{"formula": "adsorbed Zn monomer on the clean (001) surface of beta-Mo2N", "xc": "transition-state theory on rev-vdW-DF2", "remark": "the same calculation in r2SCAN+rVV10 missed its lab check on barriers", "rate per path of hopping in the second easiest direction (25 °C) [s⁻¹]": 47, "rate per path of hopping in the second easiest direction (100 °C) [s⁻¹]": 10000, "rate per path of hopping in the second easiest direction (250 °C) [s⁻¹]": 4.6e+06, "rate per path of hopping in the second easiest direction (400 °C) [s⁻¹]": 1.4e+08}
{"formula": "lone W atom adsorbed on Cu(110) with both in-plane lattice constants expanded by 3%", "xc": "transition-state theory on PBEsol with r2SCAN+rVV10's prefactor", "remark": "not checked against measurements; the adatom is metastable, as it's lower once it enters or rearranges the surface; functionals disagree on its spin", "rate per path of hopping in the second easiest direction (25 °C) [s⁻¹]": 1.3e-21, "rate per path of hopping in the second easiest direction (100 °C) [s⁻¹]": 5.9e-15, "rate per path of hopping in the second easiest direction (250 °C) [s⁻¹]": 2.4e-07, "rate per path of hopping in the second easiest direction (400 °C) [s⁻¹]": 0.0040}
{"formula": "Mn_1 on W(211)", "xc": "transition-state theory on r2SCAN+rVV10 with PBEsol's prefactor", "remark": "this method missed its lab check on barriers; the slab's magnetism may be an artefact", "rate per path of hopping in the second easiest direction (25 °C) [s⁻¹]": 4.2e-11, "rate per path of hopping in the second easiest direction (100 °C) [s⁻¹]": 1.8e-06, "rate per path of hopping in the second easiest direction (250 °C) [s⁻¹]": 0.33, "rate per path of hopping in the second easiest direction (400 °C) [s⁻¹]": 280}
{"formula": "single Rh atom adsorbed on clean GaAs(110)", "xc": "transition-state theory on rev-vdW-DF2 with r2SCAN+rVV10's prefactor", "remark": "the same calculation in r2SCAN+rVV10 missed its lab check on barriers; it lies within the top layers, so is no ordinary adatom; the saddle lies beneath the surface", "rate per path of hopping in the second easiest direction (25 °C) [s⁻¹]": 1.5e-06, "rate per path of hopping in the second easiest direction (100 °C) [s⁻¹]": 0.0063, "rate per path of hopping in the second easiest direction (250 °C) [s⁻¹]": 85, "rate per path of hopping in the second easiest direction (400 °C) [s⁻¹]": 17000}
{"formula": "a single Ag adatom on Mo(100)", "xc": "transition-state theory on r2SCAN+rVV10 with PBEsol's prefactor", "remark": "this method missed its lab check on barriers; the slab's magnetism may be an artefact", "rate per path of hopping in the second easiest direction (25 °C) [s⁻¹]": 12000, "rate per path of hopping in the second easiest direction (100 °C) [s⁻¹]": 550000, "rate per path of hopping in the second easiest direction (250 °C) [s⁻¹]": 4.2e+07, "rate per path of hopping in the second easiest direction (400 °C) [s⁻¹]": 4.6e+08}
{"formula": "a single Cl adatom on bare Si(100), with buckled dimers (p(2×2))", "xc": "transition-state theory on PBEsol with r2SCAN+rVV10's prefactor", "remark": "the same calculation in r2SCAN+rVV10 missed its lab check on barriers", "rate per path of hopping in the second easiest direction (25 °C) [s⁻¹]": 6.6e-09, "rate per path of hopping in the second easiest direction (100 °C) [s⁻¹]": 0.00010, "rate per path of hopping in the second easiest direction (250 °C) [s⁻¹]": 6.0, "rate per path of hopping in the second easiest direction (400 °C) [s⁻¹]": 2700}
{"formula": "isolated C atom on pristine Pnma-NiSi(010) (b < a, c)", "xc": "transition-state theory on rev-vdW-DF2 with r2SCAN+rVV10's prefactor", "remark": "the same calculation in r2SCAN+rVV10 missed its lab check on barriers; the thin slab distorts; the surface is metastable, as it has a lower form; the prefactor is assumed, and may be tenfold off", "rate per path of hopping in the second easiest direction (25 °C) [s⁻¹]": 3.8e-16, "rate per path of hopping in the second easiest direction (100 °C) [s⁻¹]": 2.2e-10, "rate per path of hopping in the second easiest direction (250 °C) [s⁻¹]": 0.00081, "rate per path of hopping in the second easiest direction (400 °C) [s⁻¹]": 3.6}
{"formula": "isolated Ag atom adsorbed on α-Al2O3(0001) bearing 15.3 μ-OH groups per nm²", "xc": "transition-state theory on HSE06//r2SCAN+rVV10 with r2SCAN+rVV10's prefactor", "remark": "the same calculation in r2SCAN+rVV10 missed its lab check on barriers", "rate per path of hopping in the second easiest direction (25 °C) [s⁻¹]": 2.6e+08, "rate per path of hopping in the second easiest direction (100 °C) [s⁻¹]": 1.5e+09, "rate per path of hopping in the second easiest direction (250 °C) [s⁻¹]": 1.1e+10, "rate per path of hopping in the second easiest direction (400 °C) [s⁻¹]": 3.3e+10}